Computed values

zinc-blende AlAs (F-43m), interstitial H, charge +1; r²SCAN (remark: rough, as an atom is too loosely held to be harmonic); stretching force constant between H and As (the nearest As): 12.6 eV/Å²; stretching force constant between H and Al (the nearest Al): 1.5 eV/Å²; stretching force constant between H and Al (the 2nd nearest Al): 0.2 eV/Å²; stretching force constant between H and Al (the 3rd to 4th nearest Al): 0.2 eV/Å²; stretching force constant between H and As (the 2nd to 3rd nearest As): 0.5 eV/Å²; stretching force constant between H and As (the 4th nearest As): 0.5 eV/Å²
indium arsenide (InAs), H at an interstitial site, charge +1; r²SCAN (remark: the host's gap nearly or wholly closes in this functional; rough, as an atom is too loosely held to be harmonic); stretching force constant between H and As (the nearest As): 14.6 eV/Å²; stretching force constant between H and In (the nearest In): 0.5 eV/Å²; stretching force constant between H and In (the 2nd to 4th nearest In): 0.0 eV/Å²